Calculated properties

According to MACE-MPA-0 (machine-learned potential), a neutral Sb-on-Al antisite (site 2 of 6) in Al2AsSb (P1) (24-atom cell, from the pure elements) has a formation energy E_f of 1.3 eV.
At the optB88-vdW level, a neutral Mo vacancy in WMoTe₄ (No. 11) (24-atom cell, from the pure elements) (remark: doubtful: it includes the strain energy of another functional's geometry) shows a formation energy E_f of 1.7 eV.
At the DFT (PBE) level, a neutral C vacancy (next to 3 Nb and 3 Ti) in TiNb₃Al₂C₂ (No. 156) (32-atom cell, from the pure elements) (remark: doubtful) shows a formation energy E_f of 3.1 eV.
At the DFT-LDA level, a neutral Li vacancy in LiCu₃O₂ (No. 166) (24-atom cell, from the pure elements) (remark: doubtful: it includes the strain energy of another functional's geometry) shows a formation energy E_f of 2.9 eV.
According to MACE-MPA-0+D3(BJ) (machine-learned potential), a neutral S vacancy (site 1 of 4) in Cd₅S₄Se (No. 160) (30-atom cell, from the pure elements) has a formation energy E_f of 2.8 eV.
At the DFT (PBE) level, a neutral N vacancy in In₃NPAs (No. 44) (30-atom cell, from the pure elements) (remark: doubtful: it includes the strain energy of another functional's geometry) shows a formation energy E_f of 0.6 eV.
According to DFT (PBEsol), a neutral Sn-on-S antisite (next to 6 Pb) in Pb2SnS3 (P-3m1) (24-atom cell, from the pure elements) has a formation energy E_f of 2.8 eV.
At the PBEsol+D3 level, a neutral O interstitial in ZnSiN2 (R3m) (28-atom cell, from the pure elements) (remark: doubtful: it includes the strain energy of another functional's geometry) shows a formation energy E_f of 0.0 eV.
According to DFT (PBE), a neutral Ti vacancy in TiTaSi₄ (No. 22) (36-atom cell, from the pure elements) has a formation energy E_f of 3.8 eV.
According to PET-OMat-S (machine-learned potential), neutral C at an interstitial site in Hf₃ZrN₄ (No. 8) (40-atom cell, from the pure elements) has a formation energy E_f of 4.2 eV.
According to DFT (PBEsol), a neutral As-on-P antisite defect (site 2 of 2) in In₂Ga₂P₃As (No. 25) (32-atom cell, from the pure elements) has a formation energy E_f of 0.1 eV.
At the PET-OMat-S (machine-learned potential) level, neutral C at an interstitial site in AlB2-type YB₂ (No. 191) (under -1% of biaxial strain in the (0001) plane, 36-atom cell, Y-rich) shows a formation energy E_f of 1.1 eV.
According to PBEsol+D3, a neutral Al vacancy (site 1 of 2) in InGa3Al2P6 (R3) (24-atom cell, from the pure elements) (remark: doubtful: it includes the strain energy of another functional's geometry) has a formation energy E_f of 4.8 eV.
At the DFT (PBEsol) level, a neutral Li interstitial in GeSiO4 (P21) (24-atom cell, from the pure elements) shows a formation energy E_f of -0.5 eV.
According to DFT (PBE), a neutral Rb vacancy in RbO₃Cl (No. 160) (35-atom cell, from the pure elements) has a formation energy E_f of 5.0 eV.
At the SevenNet-l3i5 (machine-learned potential) level, a neutral Pt vacancy in cubic Laves phase SrPt₂ (24-atom cell, Pt-rich) shows a formation energy E_f of 1.8 eV.